Simulation summary

a shorted capacitor of tetragonal (P4mm) BaTiO3 (001) on SrO-ended SrRuO3(001) and under Pd(001) (17 cation planes thick, ending in TiO2, cubic perovskite SrRuO3 and fcc Pd strained to fit the film, abrupt single-domain model, polarized away from the top interface, planes counted from the interface that the polarization points away from) was studied in r2SCAN+rVV10 (remark: not checked against measurements), where its out-of-plane component of the cation–anion relative polar displacement for cation layer 13 equals 0.13 angstrom, its out-of-plane component of the cation–anion relative polar displacement for cation layer 14 equals 0.11 angstrom, its out-of-plane component of the cation–anion relative polar displacement for cation layer 15 equals 0.13 angstrom, its out-of-plane component of the cation–anion relative polar displacement for cation layer 16 equals 0.12 angstrom and its out-of-plane component of the cation–anion relative polar displacement for cation layer 17 equals 0.09 angstrom. the Cr(001)/P4mm-PbZr0.5Ti0.5O3(001)/Cr(001) junction in short circuit (16 cation planes thick, ending in (Zr,Ti)O2 below and PbO above, ordered alloy, bcc Cr strained to fit the film, abrupt single-domain model, polarized away from the top interface, planes counted from the interface that the polarization points away from) was studied in r2SCAN+rVV10 (remark: not checked against measurements), where its out-of-plane component of the cation–anion relative polar displacement for cation layer 13 equals 0.48 angstrom, its out-of-plane component of the cation–anion relative polar displacement for cation layer 14 equals 0.34 angstrom, its out-of-plane component of the cation–anion relative polar displacement for cation layer 15 equals 0.49 angstrom and its out-of-plane component of the cation–anion relative polar displacement for cation layer 16 equals 0.23 angstrom.